First-principles data

dissociation of adsorbed cyclo[C(CHCH)CCCHCHCH] into cyclo[C(CHC)CCCHCHCH]* and H* on Mo(321) / harmonic transition-state theory on optB88-vdW//rev-vdW-DF2 (remark: the same calculation in rev-vdW-DF2 missed its lab check on barriers) / base-10 logarithm of the forward reaction rate constant in s⁻¹ at 200 °C: 9.6 / base-10 logarithm of the forward reaction rate constant in s⁻¹ at 300 °C: 10.3 / base-10 logarithm of the forward reaction rate constant in s⁻¹ at 400 °C: 10.8 / base-10 logarithm of the per-site reverse rate constant in s⁻¹ at 300 °C and unit coverages: 4.8
C₂H₅* → C₂H₄* + H* on Ru(10-15) / harmonic transition-state theory on RPBE//rev-vdW-DF2 / base-10 logarithm of the forward reaction rate constant in s⁻¹ at 200 °C: 12.6 / base-10 logarithm of the forward reaction rate constant in s⁻¹ at 300 °C: 12.7 / base-10 logarithm of the forward reaction rate constant in s⁻¹ at 400 °C: 12.8 / base-10 logarithm of the per-site reverse rate constant in s⁻¹ at 300 °C and unit coverages: 7.7